Calculations on iridium on the titanium site (IrTi) in rutile TiO₂ with HSE yield a luminescence band width at room temperature for capture of an electron by the defect with charge +1 of 0.59 eV.
Calculations on the reaction Mo(cht)(CO)3 → Mo(cht)(CO)2* + CO* (Mo(cht)(CO)3 = tricarbonyl(cycloheptatriene)molybdenum) at a full inhibitor layer of butanethiol (bound by BuSH → C4H9S* + ½ H2; 5.6 per nm²) on bare TiN(100) surface (supercell area 1.78 nm², p_gas = 10 Pa) with transition-state theory on optB88-vdW//r2SCAN+rVV10 (remark: not checked against measurements; from a constrained structure, not a true saddle; its electronic state is in doubt; the final products' energy is unknown; the reference layer relaxed to a lower form; with estimated vibrations) yield a log10 of the net rate per site in s⁻¹ at 150 °C, ignoring competing reactions of -79.8, a log10 of the net rate per site in s⁻¹ at 250 °C, ignoring competing reactions of -65.2 and a log10 of the net rate per site in s⁻¹ at 350 °C, ignoring competing reactions of -55.2.
With a collision-limit estimate on ωB97M-V//PBE0-D3(BJ), we obtain for the gas-phase reaction Ag(hfac)(CO) → Ag(hfac) + CO (hfac: hexafluoroacetylacetonato) (remark: not checked against measurements) a log10 of the upper limit to the high-pressure-limit rate constant (s⁻¹) at 200 °C of 8.2, a log10 of the upper limit to the high-pressure-limit rate constant (s⁻¹) at 300 °C of 9.8 and a log10 of the upper limit to the high-pressure-limit rate constant (s⁻¹) at 400 °C of 11.0.
With r²SCAN, we obtain for an O atom (bonded to 1 In and 2 Ga; 3.62 Å from the defect) at interstitial H (charge +1; as a hydroxyl; nearest metals Ga at 2.5 Å, Ga at 2.5 Å, Ga at 2.7 Å, Ga at 3.3 Å and Ga at 3.5 Å) in non-crystalline In-Ga oxide of metal composition In:Ga = 1:2 (remark: not checked against measurements; a learned potential made the glass; without the cell's charged background, about 0.2 eV higher per unit of positive charge; with the core hole its sign may differ) an initial-state ΔBE(O 1s) vs. the O mean in the defect-free film of -0.10 eV and an O 1s BE shift (initial state only, same atom, defective minus pristine) of 0.10 eV.
Calculations on a Ga atom (bonded to 4 O; 2.29 Å from the defect) at an O vacancy (charge +2; the missing O was bonded to 1 In and 2 Ga; nearest metals In at 2.1 Å, Ga at 2.2 Å, Ga at 2.3 Å, Ga at 2.7 Å and Ga at 3.2 Å) in non-crystalline In-Ga oxide of metal composition In:Ga = 1:1 with HSE06 on r2SCAN geometries (remark: such values missed their lab check; a learned potential made the glass; includes a lasting rearrangement of the glass) yield a C_Q(⁷¹Ga) of 14.3 MHz.
Calculations on the reaction O-Sn(NMe2)3* + H → O-Sn(NMe2)2* + HNMe2 (ligand's removal by a hydrogen atom; following O-H* + Sn(NMe2)4 → O-Sn(NMe2)3* + HNMe2; the grafted Sn is bonded to one O of the surface) on α-cristobalite SiO₂(101) surface with a single-silanol density of 4.9 nm⁻² (slab model with a 1.63 nm² lateral cell) with HSE06-D3(BJ)//r2SCAN+rVV10 with a ωB97M-V cluster correction (remark: not checked against measurements; a barrierless path may exist; a lower path may exist; the surface has already gained unpaired spins) yield a transition-state energy relative to the adsorbed state of 0.96 eV and an overall reaction barrier, maximum energy rise from any state to a subsequent state, including product desorption of 0.96 eV.
Calculations on the reaction O-H* + B2H6 → O-B2H5* + H2 on amorphous Al₂O₃ with 7.2×10¹⁴ OH/cm² (1.11 nm² of surface per supercell) with r2SCAN+rVV10 (remark: one patch of a glass that a learned potential made; other bonds change too; the slab has a lower form) yield a newly formed B-O bond length in the product of 1.37 Å.
Calculations on the reaction N-[C6H12BO2]* + MoCl5 → N-MoCl4* + [C6H12BO2]Cl at a full inhibitor layer of pinacolborane (bound by HBpin + H* → BC6H12O2* + H2; 1.7 per nm²), less one molecule per cell, on amorphous Si3N4 with 4.3 NH2 and 4.3 NH per nm² (1.16 nm² cell, gas at 10 Pa) with transition-state theory on r2SCAN+rVV10 (remark: not checked against measurements; its edge-sharing tetrahedra may be unusually reactive; one patch of a glass that a learned potential made; the slab has a lower form; with estimated vibrations) yield a log10(ν / s⁻¹) of the reaction out of the adsorbed state at 400 °C of 13.2 and a base-10 logarithm of the unimolecular rate constant from the adsorbed state in s⁻¹ at 400 °C of -12.0.
Calculations on the neon–lead neutral-atom pair in isolation (lowest potential curve found, separated-atom asymptote set to zero) with scalar-relativistic MP2 (remark: not checked against measurements; lacks spin-orbit coupling, which matters here) yield a potential energy of interaction with the atoms 2.6 Å apart of 0.105 eV and a potential energy of interaction with the atoms 2.8 Å apart of 0.028 eV.
With ωB97M-V//r2SCAN+rVV10, we obtain for the reaction Zr(HCOO)4* → Zr vacancy + Zr(HCOO)4(g) at a top Zr atom (originally bonded to 6 F) on β-ZrF₄(100) surface (periodic surface cell, 1.54 nm² in area) (remark: not checked against measurements; a state may be metastable) a desorption energy of the volatile etch product of 4.74 eV.
With ωB97M-V/SMD//B3LYP-D4, we obtain for the first activated complex in the rupture of the Si-O bond of the SiO₂ model cluster Si(OH)₃-OSi(OH)₃ by the F⁻ anion in aqueous medium (6 further explicit waters, etchant at 1 mol/L, associative path; at this point: Si-F forms) a Wiberg bond index (WBI) for the Si-O bond to the departing group of 0.69, a partial charge on the central Si from IAO population analysis of 1.92 e, a charge of the departing O atom in the intrinsic atomic orbital basis of -1.02 e and a Wiberg bond index (WBI) for the incipient Si–F bond of 0.24.
With ωB97M-V//ωB97X-D3(BJ), we obtain for the dissociation of MoBr(CO)₄⁻ into Mo(CO)₄ and Br⁻ in the gas phase (remark: not checked against measurements) a dissociation energy at 0 K of 2.71 eV.